We ran DFT (PBEsol) on polar orthorhombic (Pca21) ZrO2 with Si on 6.25% of the cation sites, with the dopants filling adjacent cation planes in turn, normal to the polar phase's c axis (stress-free, Zr30Si2O64 cell, uniform polarization reversal with the polar and spacer layers swapping roles) (remark: the same calculation in r2SCAN+rVV10 missed its lab check; real films switch at far lower fields) and found that its homogeneous-switching coercive field from the path's steepest slope, forward is 2.2 MV/cm and its Ec,int from the path's maximum slope, backward direction is 7.1 MV/cm.
We ran DFT (PBEsol) on polar orthorhombic (Pca21) ZrO₂ with Mg on 3.12% of the cation sites and compensating vacancies on 1.56% of the O sites ((001) film at -1% biaxial strain, one quasi-random Zr31MgO63 cell, uniform polarization reversal through the tetragonal structure) (remark: the same calculation in r2SCAN+rVV10 missed its lab check; real films switch at far lower fields) and found that its homogeneous-switching coercive field from the path's steepest slope, forward is 8.5 MV/cm and its Ec,int from the path's maximum slope, backward direction is 6.9 MV/cm.